We ran r2SCAN+U on Li4Mn3Sb(PO4)4 [No. 1] and found that its enthalpy of formation is -2.38 eV/atom. We ran r2SCAN+U on Np2O4F [C2/m] and found that its enthalpy of formation is -3.41 eV/atom. We ran r2SCAN on Ca2Ir3Ge4 [No. 64] and found that its enthalpy of formation is -0.61 eV/atom. When Sc3ZrRu4 [No. 166] is calculated with r2SCAN, the enthalpy of formation is -0.64 eV/atom. We ran r2SCAN on Ir6Zn5Si [No. 71] and found that its enthalpy of formation is -0.35 eV/atom. When C16H18ClN3O2 [No. 2] is calculated with r2SCAN+rVV10, the enthalpy of formation is -0.21 eV/atom. We ran r2SCAN+U on Mn2AlO4 [No. 62] and found that its enthalpy of formation is -2.45 eV/atom. We ran r2SCAN+rVV10 on Ba3Ag2Zn2Sb4 [P-3m1] and found that its enthalpy of formation is -0.77 eV/atom. We ran r2SCAN+rVV10 on C12H16Cl2N2Si [No. 2] and found that its enthalpy of formation is -0.18 eV/atom. When LaNiIr [No. 187] is calculated with r2SCAN, the enthalpy of formation is -0.54 eV/atom. We ran r2SCAN on La3Cu4Si4 [No. 71] and found that its enthalpy of formation is -0.56 eV/atom. We ran r2SCAN on Mg2Pb [No. 62] and found that its enthalpy of formation is -0.11 eV/atom. Experiment gives Mg2Pb (Fm-3m) a formation enthalpy of -53 kJ/mol. When BaCu2Al2 [No. 139] is calculated with r2SCAN, the enthalpy of formation is -0.18 eV/atom. We ran r2SCAN+rVV10 on LiPb2Br6 [No. 58] and found that its enthalpy of formation is -1.00 eV/atom. We ran r2SCAN+rVV10 on Hg6As2IBr2 [P-1] and found that its enthalpy of formation is -0.14 eV/atom. We ran r2SCAN on NaYP4O12 [P21/c] and found that its enthalpy of formation is -2.65 eV/atom. We ran r2SCAN on Sc2CoGa [No. 123] and found that its enthalpy of formation is -0.53 eV/atom. We ran r2SCAN on Al5Se8 [No. 216] and found that its enthalpy of formation is -0.88 eV/atom. We ran r2SCAN on Fe2RhAu [No. 47] and found that its enthalpy of formation is -0.03 eV/atom. When PbNp(PO4)2 [R-3] is calculated with r2SCAN, the enthalpy of formation is -2.60 eV/atom. When La2Cu4Zn5 [No. 69] is calculated with r2SCAN, the enthalpy of formation is -0.28 eV/atom. We ran r2SCAN on PaFeNiH6 [No. 187] and found that its enthalpy of formation is -0.23 eV/atom. We ran r2SCAN on BiMg2O2(PO4) [Pnma] and found that its enthalpy of formation is -2.50 eV/atom. When La5PSe4 [I4/mmm] is calculated with r2SCAN+rVV10, the enthalpy of formation is -2.21 eV/atom.